Calculated properties

Crystal  Space group  Case  Functional  Remark  Mean electron effective mass [m_e]  observed
tetragonal GaNaH4  P4_2/nmc, tetragonal  -  mBJ  -  0.56  -
tetragonal NbScSr2O6  P4/mmm, tetragonal  -  r2SCAN meta-GGA  doubtful  0.46  -
tetragonal ordered W0.5Mo0.5O3  P4/n, tetragonal  +1% biaxial strain parallel to (001)  DFT (PBE)  doubtful: the gap is so narrow that the bands may be inverted  0.23  -
triclinic SnGeSi2O8  P1, triclinic  +1% biaxial strain parallel to (001)  DFT (PBE)  -  0.67  -
pyrochlore Sc2Si2O7  -  pressure: 6 GPa  rSCAN  -  1.77  -
8H-SiC  P63mc  -0.8% biaxial strain in the (0001) plane  GFN1-xTB (tight binding)  -  0.54  unstrained SiC (phase not stated): electron mass = 0.6 m_e
Ge7Si5  P3m1  -  SCAN  doubtful: the gap is so narrow that the bands may be inverted  0.25  -
cubic Ti2BiKO6  Fm-3m, cubic  pressure: 8 GPa  revPBE  -  0.29  -
monoclinic ordered Sc0.75In0.25N  C2/m, monoclinic  -  DFT-LDA  -  0.48  -
tetragonal SnTiSr2O6  P4/m, tetragonal  (110) plane strained biaxially by -2.25%, remaining dimensions unchanged  DFT (PBE)  -  0.49  -
orthorhombic ordered W0.75Mo0.25S2  Pmm2, orthorhombic  (010) plane strained biaxially by +1.6%, remaining dimensions unchanged  rev-vdW-DF2  doubtful  0.55  -
trigonal ordered Mg0.5Cd0.5Te  P3m1, trigonal  -0.75% biaxial strain parallel to (0001)  DFT (PBEsol)  -  0.11  -
monoclinic AlGaSc2O6  Cm, monoclinic  -  r2SCAN meta-GGA  -  0.54  -
Pb2HfTiO6  P4mm  -0.75% biaxial strain in the (100) plane  r2SCAN meta-GGA  doubtful  0.68  -
trigonal AlGa5N6  P3m1, trigonal  -1.5% biaxial strain parallel to (0001)  PBEsol+D3(BJ)  -  0.20  -
trigonal WCs4TeO6  P3, trigonal  +4.5% [1-100]/[11-20] shear strain  DFT-LDA  doubtful  3.42  -
orthorhombic PbCdSeTe  Pmm2, orthorhombic  -  DFT (PBE)  -  0.28  -
rhombohedral CoLiOSe  R3m, rhombohedral  pressure: 6 GPa  r2SCAN meta-GGA  -  2.09  -
CaPbTi2O6  P4mm  +1.5% uniaxial strain along [110]  DFT (PBE)  doubtful  0.91  -
CdI2  -  2D form  DFT (PBEsol)  -  0.44  -
monoclinic Zn3Cd4BeTe8  Pm, monoclinic  -1% biaxial strain parallel to (100)  PBE+D3(BJ)  -  0.12  -
TiSi4C5  R3m  +1% biaxial strain in the (0001) plane  DFT (PBEsol)  -  0.91  -
monoclinic Ti2SrBaO6  Pm, monoclinic  -0.8% biaxial strain parallel to (100)  vdW-DF-cx  -  0.58  -
trigonal ScLaO3  P3m1, trigonal  pressure: 16 GPa  AM05  -  1.08  -